Simulation summary

Crystal & Symmetry & System & Theory & Remark & Reciprocal of the direction-averaged inverse hole effective mass [m_e] & experimental value \\
\hline
PdBrCl & Cc & 1 + 1 superlattice & rev-vdW-DF2 & - & 1.818 & - \\
wurtzite TeZn & P6_3mc, #186 & - & DFT-LDA & - & 0.179 & TeZn (zincblende, F-43m): hole mass = 0.65 m_e (300 K) \\
AlGaInP3 & Pc, #7 & 2 + 2 superlattice & DFT (PBEsol) & doubtful & 0.274 & - \\
AlAsGaP & Pm, #6 & 1 + 1 superlattice & DFT (PBEsol) & - & 0.237 & - \\
BrCs2I & Pmmm, #47 & 3 + 3 superlattice & PBE+D3(BJ) & - & 0.996 & - \\
LaTeF & P63mc & - & rSCAN & - & 0.903 & - \\
Ga2O3 & Cmc2_1, #36 & - & GLLB-SC & - & 2.365 & - \\
Na2TaNbO6 & R3 & - & DFT (PBEsol) & doubtful & 3.384 & - \\
AlO3Y & R-3c, #167 & - & DFT (PBEsol) & - & 0.928 & - \\
cubic BaO3Zr & - & - & DFT (PBEsol) & doubtful & 1.275 & - \\
BrClLa2Te2 & P2_1/c, #14 & 2 + 2 superlattice & DFT (PBEsol) & - & 0.553 & - \\
galena (PbS) & Fm-3m, #225 & - & DFT-LDA & doubtful: the gap is so narrow that the bands may be inverted & 0.109 & hole mass = 0.1 m_e (approximate) \\